First-principles data

crystal & space group & system & method & remark & result & experiment \\
\hline
ZrBr2I2 & P-1 & Ta substituting for Zr, 1 in 6 & HSE06+D3(BJ) & - & calculated gap between filled and empty levels 1.456 eV; net spin moment of the cell 1 μB; largest spin moment on one atom 0.648 μB & - \\
Fe13Si3 & Pm-3m, #221 & Va_Fe⁰ center (site 2 of 4), 32-atom cell, Fe-rich & DFT-PBEsol & - & formation energy 2.57 eV & - \\
Heusler Co2MnGa & Fm-3m & Ir substituting for Ga, 1 in 8 & DFT-PBEsol & - & substitution energy 1.70 eV & - \\
H6K2Si & Fm-3m, #225 & F_i⁰ center, 36-atom cell & BLYP & - & net spin moment of the cell 0.926 μB; largest spin moment on one atom 0.197 μB & - \\
Mn2Rh4AlSi & P4/mmm & - & DFT (LDA) & - & density of states within about 0.4 eV of the Fermi level 0.422 states/eV per atom; spin polarisation near the Fermi level 39.85 %; largest spin moment on one atom 3.410 μB; magnetocrystalline anisotropy (positive for an easy axis) 0.009 meV/atom; magnetocrystalline anisotropy per volume (positive for an easy axis) 0.116 MJ/m³; orbital moment of the most magnetic element 0.035 μB & - \\
Al2CuRu & Fm-3m, #225 & Ge_Al center, 1 in 16 & PET-MAD-S 1.6 (machine-learned potential) & - & substitution energy 1.29 eV & - \\
MnZr4 & I4/m, #87 & (110) facet, 11.0 Å film & vdW-DF-C09 & - & density of states within about 0.2 eV of the Fermi level 1.156 states/eV per atom & - \\
AuCs3Ge4 & Pmmn, #59 & (100) facet, 7.1 Å film & HISS & - & calculated smallest direct gap 1.241 eV & - \\
CCoMgNi2 & P4/mmm, #123 & Va_Co⁰ center, 30-atom cell & DFT-r2SCAN & - & density of states within about 0.4 eV of the Fermi level 0.577 states/eV per atom & - \\
AuLaO3 & P21/m, #11 & La_Au⁰ center, 30-atom cell & DFT-HSE06 & - & mean outward shift of the defect site's first shell of neighbours 0.214 Å; largest shift of a host atom 0.261 Å & - \\
LiNbO3-type LiO3Ta & - & Se_O center, 1 in 24 & DFT-r2SCAN & doubtful: the cell isn't fully relaxed & substitution energy 5.82 eV & - \\
ErOF & R-3m & - & DFT-PBEsol & - & largest spin moment on one atom 2.868 μB & - \\
Ba2H3In3Sn3Sr & R3, #146 & - & DFT-PBEsol & - & hole mass (harmonic mean over directions) 0.083 m_e; energy of mixing from BaInSnH and SrInSnH in the P3m1 structure 0.178 meV/atom & - \\
Te2Ti & R-3m, #166 & 2D sheet, 2 layers & PBEsol+DMFT & - & largest lasting moment of a d shell in the paramagnet 0.115 μB; largest instantaneous moment of a d shell 1.535 μB; mass enhancement of the quasiparticles 1.164 & - \\
InBiO2 & P63/mmc & (10-10) surface, 5.8 Å film & DFT-HSE06 & doubtful & density of states within about 0.2 eV of the Fermi level 0.171 states/eV per atom & - \\
Co2MnSn & Fm-3m, #225 & Ta_Sn center, 1 in 8 & AM05 & doubtful: it includes the strain energy of another functional's geometry & substitution energy -0.23 eV & - \\
GeSbV & - & film, in (100) orientation,, about 7 Å thick (on the ordered crystal's own axes) & DFT-HSE06 & - & density of states within about 0.2 eV of the Fermi level 0.212 states/eV per atom; spin polarisation near the Fermi level -61.25 %; largest spin moment on one atom 2.080 μB & - \\
CHf2N2V & P3m1, #156 & - & MACE-MPA-0 (machine-learned potential) & - & lowest optical phonon at the zone centre (negative if imaginary) 82.84 cm⁻¹ & - \\
VO & P4/nmm & - & vdW-DF-cx & - & density of states within about 0.4 eV of the Fermi level 0.758 states/eV per atom & - \\
Ag3Pd3Sn2 & Pmm2, #25 & - & DFT-r2SCAN & - & density of states within about 0.4 eV of the Fermi level 0.378 states/eV per atom & - \\
PdPt2Sn6 & P-3m1, #164 & - & DFT-r2SCAN & - & density of states within about 0.2 eV of the Fermi level 0.307 states/eV per atom & - \\
AuTi2V & P4/mmm, #123 & Ni_Au center, 1 in 8 & r2SCAN+rVV10 & - & density of states within about 0.4 eV of the Fermi level 1.101 states/eV per atom & - \\
beta-GaS & P63/mmc & - & DFT (LDA) & - & calculated widest gap near the Fermi level 1.481 eV; calculated gap between filled and empty levels 1.481 eV & band gap 2.5 eV \\
La3Ni4Ga2 & C2/m & (010) surface, 6.3 Å film & DFT-r2SCAN & - & density of states within about 0.2 eV of the Fermi level 0.786 states/eV per atom & - \\
Cs3Rb2CuSb2 & R-3m & neutral Cs vacancy (next to 4 Cs, 3 Cu, 4 Rb and 3 Sb), 32-atom cell & DFT-r2SCAN & - & mean outward shift of the defect site's first shell of neighbours -0.148 Å; largest shift of a host atom 0.854 Å & - \\
PbMn2O6 & P-31m & - & DFT-PBEsol & not the ground state & transverse speed of sound in a polycrystal 3.144 km/s; elastic Debye temperature 468.5 K & - \\
chalcopyrite AgInS2 & - & Cr_Ag center, 1 in 8 & r2SCAN+rVV10 & - & calculated widest gap near the Fermi level 0.440 eV; calculated gap between filled and empty levels 0.000 eV & undoped AgInS2 (chalcopyrite, I-42d): band gap 1.9 eV \\
D019 Fe3Ga & P63/mmc & (10-10) surface, 4.4 Å film & DFT-r2SCAN & - & net magnetic moment 1.90 μB/atom & - \\
HfIrMoZr & F-43m, #216 & (110) facet, 11.5 Å film & DFT-r2SCAN & - & surface energy 2.41 J/m2 & - \\
RbAgF2 & R-3m & (11-20) surface, 12.3 Å film & MVS & - & ionization energy 5.06 eV & - \\
Au7Zn & Fm-3m, #225 & Li_Zn center, 1 in 4 & WC & - & density of states within about 0.4 eV of the Fermi level 0.301 states/eV per atom & - \\
ordered Sc0.75Ga0.25N & C2/m, #12 & (010) facet, 6.2 Å film & HSE12+SOC & - & calculated smallest direct gap 2.864 eV & - \\